At the DFT (r2SCAN) level, the (211) surface of PtHg4 (Im-3m) (ending in 2 Hg over PtHg2 and, on the other side, ending in PtHg2 over 2 Hg) shows a mean surface energy of 0.75 J/m² and a mean tensile surface stress averaged over directions of 0.5 N/m.
At the DFT (r2SCAN) level, the (20-23) surface of SmZnTl (P63/mmc) (ending in Zn over Sm and, on the other side, ending in Tl over Sm) shows a mean surface energy of 1.03 J/m² and a mean tensile surface stress averaged over directions of 0.8 N/m.
According to DFT (r2SCAN), an O1 Os1 P1 Pr1(001) slab (P4/nmm, no. 129) (outermost layer P, subsurface 2 Os and, on the other side, outermost layer Pr, subsurface 2 O) has a mean surface energy of 1.33 J/m² and a mean tensile surface stress averaged over directions of -0.7 N/m.
According to DFT (r2SCAN), the (100) surface of Pt4AlSi3 (Pm) (ending in half a plane of Si over Si and 2 Pt and, on the other side, ending in half a plane of Si over 2 Pt) has a mean surface energy of 1.85 J/m² and a mean tensile surface stress averaged over directions of 2.4 N/m.
At the r²SCAN+rVV10 level, an As4 Mg1 Sn2 Zn1(101) slab (I-4, no. 82) (outermost layer As, subsurface Zn, As and Sn and, on the other side, outermost layer Mg, subsurface As) shows a mean surface energy of 0.96 J/m² and a mean tensile surface stress averaged over directions of 1.2 N/m.
According to DFT (r2SCAN), the (10-11) surface of Ba2MnIr3O12 (R-3m) (ending in O over 0.5 O (out of 2 O) and Ba and, on the other side, ending in 1.5 O (out of 2 O) over 3 O) has a mean surface energy of 1.06 J/m² and a mean tensile surface stress averaged over directions of -0.1 N/m.
At the DFT (r2SCAN) level, a Ga4 Ti5(10-10) slab (P6_3/mcm, no. 193) (outermost layer Ti, subsurface Ti and Ga and, on the other side, outermost layer TiGa2, subsurface Ti) shows a mean surface energy of 1.78 J/m² and a mean tensile surface stress averaged over directions of 2.4 N/m.
According to DFT (r2SCAN), a P1 Sb1 Zr2(10-11) slab (P6_3/mmc, no. 194) (outermost layer Zr, subsurface P and, on the other side, outermost layer Sb, subsurface Zr and P) has a mean surface energy of 1.44 J/m² and a mean tensile surface stress averaged over directions of 0.8 N/m.
At the DFT (r2SCAN) level, a C1 Ni3(0001) slab (R-3c, no. 167) (outermost layer 3 Ni, subsurface C and, on the other side, outermost layer C, subsurface 3 Ni) shows a mean surface energy of 2.43 J/m² and a mean tensile surface stress averaged over directions of 2.7 N/m.
At the DFT (r2SCAN) level, a Co7 Ni3(115) slab (Amm2, no. 38) (outermost layer Co7 Ni3, subsurface Co7 Ni3) shows a mean surface energy of 2.29 J/m² and a mean tensile surface stress averaged over directions of 2.3 N/m.
According to DFT (r2SCAN), a S1 Sc4 Se3(010) slab (Cmmm, no. 65) (outermost layer Sc, subsurface 2 Se and, on the other side, outermost layer Sc2SeS, subsurface Sc) has a mean surface energy of 0.54 J/m² and a mean tensile surface stress averaged over directions of 2.1 N/m.
According to DFT (r2SCAN), an Ag1 Mg4 Zr1(001) slab (P4/mmm, no. 123) (outermost layer Mg, subsurface Ag and, on the other side, outermost layer Mg, subsurface Zr) has a mean surface energy of 0.77 J/m² and a mean tensile surface stress averaged over directions of 0.4 N/m.
According to DFT (r2SCAN), a Ge1 Sb3 Zr5(0001) slab (P6_3/mcm, no. 193) (outermost layer Zr2Ge, subsurface Zr3Sb3 and, on the other side, outermost layer Zr3Sb3, subsurface Zr2Ge) has a mean surface energy of 1.45 J/m² and a mean tensile surface stress averaged over directions of 1.6 N/m.
According to DFT (r2SCAN), a Ge9 Pd25(10-10) slab (P-3, no. 147) (outermost layer Pd, subsurface Pd and Pd4Ge3 and, on the other side, outermost layer Pd, subsurface 2 Pd) has a mean surface energy of 1.37 J/m² and a mean tensile surface stress averaged over directions of 2.4 N/m.
At the DFT (r2SCAN) level, a cubic perovskite RbCdF3(100) slab (outermost layer CdF2, subsurface RbF and, on the other side, outermost layer RbF, subsurface CdF2) shows a mean surface energy of 0.44 J/m², an empty surface states below conduction bottom of 0.45 eV and a mean tensile surface stress averaged over directions of 0.9 N/m.
According to DFT (r2SCAN), a Np1 Pd2 Si2(001) slab (I4/mmm, no. 139) (outermost layer Np, subsurface Si and, on the other side, outermost layer Si, subsurface 2 Pd) has a mean surface energy of 1.76 J/m² and a mean tensile surface stress averaged over directions of 0.3 N/m.
According to DFT (r2SCAN), the (010) surface of Ag2Cr2GeS6 (C2/m) (ending in AgCr over 2 S and, on the other side, ending in GeS2 over AgCr) has a mean surface energy of 0.62 J/m², a filled surface states above valence top of 0.32 eV, an empty surface states below conduction bottom of 0.16 eV and a mean tensile surface stress averaged over directions of 0.2 N/m.
At the r²SCAN+rVV10 level, an Al2 Cu2 Se1 Te3(20-1) slab (C2, no. 5) (outermost layer Cu, subsurface Se and, on the other side, outermost layer Te, subsurface Al) shows a mean surface energy of 0.58 J/m² and a mean tensile surface stress averaged over directions of -0.1 N/m.
At the DFT (r2SCAN) level, an Al1 Nb2(110) slab (P4_2/mnm, no. 136) (outermost layer Nb6Al2, subsurface 2 Al and, on the other side, outermost layer 2 Al, subsurface Nb) shows a mean surface energy of 2.28 J/m² and a mean tensile surface stress averaged over directions of 1.5 N/m.
According to DFT (r2SCAN), a Mg1 S2 Zn1(100) slab (P-4m2, no. 115) (outermost layer MgS, subsurface ZnS and, on the other side, outermost layer ZnS, subsurface MgS) has a mean surface energy of 0.60 J/m² and a mean tensile surface stress averaged over directions of 0.2 N/m.
At the r²SCAN+rVV10 level, a Ba1 S1 Se1 Sr1(10-11) slab (R3m, no. 160) (outermost layer a half-occupied layer of Ba, subsurface S and, on the other side, outermost layer a half-occupied layer of Ba, subsurface Se) shows a mean surface energy of 0.81 J/m², a filled surface states above valence top of 0.15 eV and a mean tensile surface stress averaged over directions of 0.2 N/m.
According to DFT (r2SCAN), the (103) surface of AgCuAl2Se4 (I-42m) (ending in half a plane of Ag over Se) has a mean surface energy of 0.41 J/m² and a mean tensile surface stress averaged over directions of 0.7 N/m.
At the DFT (r2SCAN) level, a S3 Sc6 Se2(001) slab (C2/m, no. 12) (outermost layer 2 Se, subsurface 3 Sc and, on the other side, outermost layer 3 Sc, subsurface 3 S) shows a mean surface energy of 1.20 J/m² and a mean tensile surface stress averaged over directions of 1.1 N/m.
According to r²SCAN+rVV10, a Ba2 Mg2 P3(001) slab (C2/m, no. 12) (outermost layer P, subsurface Ba and, on the other side, outermost layer P, subsurface Mg and Ba) has a mean surface energy of 0.87 J/m² and a mean tensile surface stress averaged over directions of -0.4 N/m.
At the DFT (r2SCAN) level, the (100) surface of La2PdCu (Amm2) (ending in LaCu over LaPd and, on the other side, ending in LaPd over LaCu) shows a mean surface energy of 0.95 J/m² and a mean tensile surface stress averaged over directions of 1.0 N/m.
According to DFT (r2SCAN), the (100) surface of Ba3CaZn2 (P4mm) (ending in BaCaZn over Ba2Zn and, on the other side, ending in Ba2Zn over BaCaZn) has a mean surface energy of 0.55 J/m² and a mean tensile surface stress averaged over directions of 0.1 N/m.
At the DFT (r2SCAN) level, a Co1 Fe1 In2 La6(101) slab (I4mm, no. 107) (outermost layer Co, subsurface La3In and Fe and, on the other side, outermost layer La3In, subsurface Fe) shows a mean surface energy of 0.82 J/m² and a mean tensile surface stress averaged over directions of 0.2 N/m.
According to r²SCAN+rVV10, the (11-1) surface of Ba3S4I2 (C2/c) (ending in I over S and, on the other side, ending in I over Ba) has a mean surface energy of 0.41 J/m², a filled surface states above valence top of 0.18 eV and a mean tensile surface stress averaged over directions of 0.4 N/m.
According to DFT (r2SCAN), a Fe2 La2 O7(111) slab (Fd-3m, no. 227) (outermost layer 3 O, subsurface LaFe3 and, on the other side, outermost layer 3 O, subsurface O and La3Fe) has a mean surface energy of 0.54 J/m² and a mean tensile surface stress averaged over directions of 3.3 N/m.
According to DFT (r2SCAN), an Ag1 Cr2 S4(100) slab (Fd-3m, no. 227) (outermost layer 2 S, subsurface 2 Cr and, on the other side, outermost layer Ag, subsurface 2 S) has a mean surface energy of 0.68 J/m² and a mean tensile surface stress averaged over directions of 0.2 N/m.
According to DFT (r2SCAN), an Al3 Co2 La3(001) slab (C2/m, no. 12) (outermost layer Al, subsurface La and, on the other side, outermost layer La, subsurface Co) has a mean surface energy of 1.00 J/m² and a mean tensile surface stress averaged over directions of 0.9 N/m.
At the DFT (r2SCAN) level, a Ge1 Si7(111) slab (P-43m, no. 215) (outermost layer 4 Si, subsurface GeSi3 and, on the other side, outermost layer GeSi3, subsurface 4 Si) shows a mean surface energy of 1.63 J/m² and a mean tensile surface stress averaged over directions of 0.0 N/m.